First-principles data

DFT (r2SCAN) gives BaTiO3 (space group P4mm) (tetragonal perovskite structure, in tension along [100], other stresses relaxed) (remark: in r2SCAN the structure is unstable, or nearly so, even before it's strained) a minimum Ti–O distance at maximum stress among atoms that are neighbors in the unstrained crystal of 1.78 Å, a max. Ti-O interatomic distance at max. stress (zero-strain neighbor list) of 2.48 Å, a minimum Ba–O distance at maximum stress among atoms that are neighbors in the unstrained crystal of 2.71 Å and a max. Ba-O interatomic distance at max. stress (zero-strain neighbor list) of 3.13 Å.
ωB97X-D3(BJ) predicts that gaseous Ti(OEt)4⁺ (doublet, cation of: tetraethoxotitanium) has a shortest centre–ligand Ti–O bond distance of 1.737 Å, a longest center-to-ligand Ti–O distance of 2.067 Å, a min ∠O-Ti-O of 105 degrees and a largest angle subtended at Ti by two O atoms of 112 degrees.
PBE0-D3(BJ) predicts that gaseous Ti(OMe)4(PMe3) has a shortest Ti-O bond length (center to ligand) of 1.812 Å, a largest Ti-O separation between central Ti and a ligand O of 1.838 Å, a coordination bond length Ti-P, central atom to ligand of 2.760 Å, a central Ti atomic charge from intrinsic atomic orbitals of 1.47 e and a Q_Bader of the central Ti of 2.31 e.
ωB97X-D3(BJ) predicts that gaseous Ti(OiPr)4⁺ (doublet, cation of: tetraisopropoxotitanium (TTIP)) has a shortest centre–ligand Ti–O bond distance of 1.739 Å, a longest center-to-ligand Ti–O distance of 2.054 Å, a min ∠O-Ti-O of 105 degrees and a largest angle subtended at Ti by two O atoms of 113 degrees.